First-principles data

Compound; Symmetry; Functional; States at the Fermi level [per eV per atom]
Cs2KNp2S7; I4/mmm; r2SCAN+rVV10; 0.18
rhombohedral Pd₁₂Au₆Al; R3̄; r²SCAN; 0.74
hexagonal Zr₃NiAu₂Zn₃; P6̄2m; r²SCAN; 0.79
orthorhombic Sc₂Ni₃Ga₅; Cmc2₁; r²SCAN; 0.40
orthorhombic Th₂NiB₁₀; Pbam; r²SCAN; 0.27
monoclinic NbO₂; P2/c; r²SCAN; 0.18
monoclinic Ag₂MgCl₅; C2/m; r2SCAN+rVV10; 0.33
monoclinic Y₂Rh₂Al; C2/c; r²SCAN; 0.50
orthorhombic TmCoC₂; Amm2; r²SCAN; 0.36
tetragonal NiPt₈; I4/mmm; r²SCAN; 1.03
orthorhombic La₄NiAu₃; Pmm2; r²SCAN; 0.82
tetragonal Mg₃MnPd₁₂; P4/mmm; r²SCAN; 0.91
tetragonal CeNi₂Sb₂; P4/nmm; r²SCAN; 0.49
monoclinic ordered La₂Sn₀.₅Ge₀.₅Te; P2/m; r2SCAN+rVV10; 0.12
Nb2Cu; P4/nmm; r²SCAN; 0.70
tetragonal LaScGa₆; P4/mmm; r²SCAN; 0.47
orthorhombic MnFe₄Si₃; Amm2; r²SCAN; 0.60
Pd4Zn2GaSn; P4/mmm; r²SCAN; 0.37
trigonal TiNbAs₂; P3̄m1; r²SCAN; 0.46
quaternary Heusler MnFeCoGe; -; r²SCAN; 0.86
hexagonal Ag₂AuV₃S₆; P6̄2m; r²SCAN; 0.063
triclinic Pd₈BiSe₂; P1̄; r²SCAN; 0.45
Pd3Pt2Cu3; Immm; r²SCAN; 0.70
tetragonal Mg₈In₅Sn; I4̄; r²SCAN; 0.38